First-principles data

With PET-OMat-S (machine-learned potential), we obtain for Ga2V2O7 (#12) a bulk modulus of 139 GPa.
With r2SCAN, we obtain for Mg substituting for In (next to 6 Cu) in CoCuIn2 (#191) (1 in 18) a density of states within about 0.4 eV of the Fermi level of 0.350 states/eV per atom, a spin polarisation near the Fermi level of -26.21 %, a net spin moment of the cell of 13.18 μB and a largest spin moment on one atom of 1.652 μB.
With r²SCAN+rVV10, we obtain for InAl4N2P3(11-20) (#160) (7.3 Å film) an electron affinity of 4.1 eV.
Calculations on a neutral missing Li atom in Li4Ca3Si2N6 (#12) (30-atom cell) with DD-RSH-CAM yield a calculated widest gap near the Fermi level of 4.116 eV and a calculated gap between filled and empty levels of 0.000 eV.
Calculations on ordered CdGeP0.5As1.5 (#5) with LDA yield a volume of 24 Å³ per atom.
With PBEsol, we obtain for the (11-20) surface of Ir3Co (R-3m) (4.0 Å film) a net moment of 0.4 μB per atom.
With PET-OMat-S (machine-learned potential), we obtain for a neutral missing Sc atom (site 2 of 2) in Sc3PdAg3O8 (#12) (30-atom cell, from the pure elements) a defect formation energy of 11.6 eV.
Calculations on CaMgSn2O6 (R3) with SevenNet-0 (machine-learned potential) yield a bulk modulus of 124 GPa.
With HSE06, we obtain for In3Al2Ga2P2As5 (Cm) a volume of 24 Å³ per atom.
Calculations on a neutral missing Ir atom in CrIrPt2 (#123) (32-atom cell) with PBEsol yield a density of states within about 0.4 eV of the Fermi level of 0.991 states/eV per atom, a spin polarisation near the Fermi level of 52.21 %, a net spin moment of the cell of 17.22 μB and a largest spin moment on one atom of 2.423 μB.
Calculations on Si substituting for Ga in Sc2Ag3Ga2 (#12) (1 in 8) with PBEsol yield a density of states within about 0.4 eV of the Fermi level of 0.528 states/eV per atom.
With HISS, we obtain for MnCu3Al4(110) (#123) (8.2 Å film) a work function of 4.5 eV.
With r2SCAN, we obtain for neutral H in an interstitial position in Ta5Pd (#123) (24-atom cell) a largest shift of a host atom of 0.150 Å.
Calculations on CaAgAsO4(100) (#82) (5.6 Å film) with PBEsol yield an ionization potential of 6.4 eV.
With HSE06, we obtain for Cu4Hg2Si2S4TeSe3 (P1) a volume of 22 Å³ per atom.
Calculations on Ta5Al3 (Fmmm) with MS0 yield a density of states within about 0.4 eV of the Fermi level of 0.512 states/eV per atom.
With HSE06+D3, we obtain for ordered Hf0.25Zr0.5Ti0.25S2 (#3) a calculated smallest direct gap of 1.637 eV.
With HSE06, we obtain for Ba4Mg4AsP3O2 (#38) an energy of mixing from Ba2Mg2As2O and Ba2Mg2P2O in the I4/mmm structure of 1.901 meV/atom.
With r2SCAN, we obtain for the (010) surface of NaAuSe2 (P21/c) (16.7 Å film) a calculated band gap of 0.3 eV.
Calculations on Sn substituting for Ga in ordered ScRu2Ga0.5Al0.5 (#123) (1 in 4) with r2SCAN yield a substitution energy of -0.1 eV.
With r²SCAN+SOC, we obtain for a neutral missing Ta atom (site 2 of 2) in Ta3Ti2C5 (#166) (40-atom cell) a density of states within about 0.4 eV of the Fermi level of 0.228 states/eV per atom.
Calculations on Cd substituting for Ag (site 2 of 2) in MgAg2AsS4 (#82) (1 in 8) with PBEsol yield a substitution energy of -0.9 eV.
Calculations on O substituting for S (4-fold site) in Chevrel-phase Mo3S4 (1 in 16) with LDA (remark: doubtful: it includes the strain energy of another functional's geometry) yield a substitution energy of -0.8 eV.
With HSE06, we obtain for Ta4AlB10 (#191) a density of states within about 0.4 eV of the Fermi level of 0.211 states/eV per atom.
With PBEsol, we obtain for Ta3WRu2 (#74) an energy of formation of -0.3 eV per atom.
Calculations on the (010) surface of HfVO4 (P2/c) (5.1 Å film) with LDA+SOC yield a work function of 5.1 eV.
Calculations on Co4NiCu (R3) with HISS yield a density of states within about 0.4 eV of the Fermi level of 0.313 states/eV per atom, a spin polarisation near the Fermi level of -29.28 % and a largest spin moment on one atom of 1.993 μB.
Calculations on MnPd2O6 (P-31m) with r²SCAN+rVV10 yield a lattice constant a of 5.163 Å, a lattice constant c of 4.269 Å, a density of 6.129 g/cm³, a mean distance to the nearest neighbour of 1.935 Å and a mean spacing of the layers of 4.269 Å.
Calculations on a neutral missing F atom (site 1 of 2) in Li2PtF6 (#136) (36-atom cell) with r²SCAN+rVV10 yield a net spin moment of the cell of 1 μB and a largest spin moment on one atom of 0.497 μB.
Calculations on Sr6IrRhC6P4N2 (#6) with r²SCAN+rVV10 yield an energy of formation of -0.5 eV per atom.
Calculations on a nanosheet of NbPtS2Te2 with r2SCAN yield a lattice constant a of 3.612 Å, a lattice constant b of 6.178 Å, a mean distance to the nearest neighbour of 2.501 Å, a height between the outermost atoms of 3.421 Å and a mean distance from S to its 3 nearest neighbours of 2.460 Å.
Calculations on Au substituting for Pd (site 1 of 3) in Pd3Al (#127) (1 in 24) with PET-MAD-S 1.6 (machine-learned potential) (remark: doubtful) yield a substitution energy of 0.1 eV.